Computed values

Crystal, Symmetry, Functional, Result
Cu2HgGeS2Se2, Fmm2, r2SCAN meta-GGA, ρ_calc 6.004 g cm⁻³; nearest-neighbor distance averaged over all atoms 2.348 Å; lattice parameter a 7.966 Å; lattice parameter b 8.006 Å; c-axis length 10.80 Å; average distance from the Ge site to its 4 nearest neighbors 2.330 Å
HfW4Se10, P-3m1, GFN1-xTB (tight binding), bulk elastic modulus 48 GPa